dielectric-dependent r2SCAN hybrid on r2SCAN geometries run on SiC (silicon carbide) [No. 186], vacancy on the C sublattice at the Si core of the 90° Shockley partial in the basal plane, 4H polytype, Burgers vector 1/3⟨1-100⟩, line along ⟨11-20⟩, glide plane (0001), core structure: glide set, with the double-period reconstruction, one defect per 12.3 Å of line (remark: the same calculation in r2SCAN missed its lab check in Si) finished: defect–dislocation binding energy at midgap EF, q = 0 at the core and q = +2 in the bulk, positive for attraction = 2.43 eV
dielectric-dependent r2SCAN hybrid on r2SCAN geometries run on Si (silicon) [No. 227], N interstitial at the Lomer dislocation, Burgers vector 1/2⟨110⟩, line along ⟨110⟩, glide plane (001), core structure: 5/7 ring, one defect per 15.4 Å of line (remark: the same calculation in r2SCAN missed its lab check; the crystal between the cell's cores is strongly sheared) finished: defect–dislocation binding energy at midgap EF, q = -1 at the core and q = 0 in the bulk, positive for attraction = 1.88 eV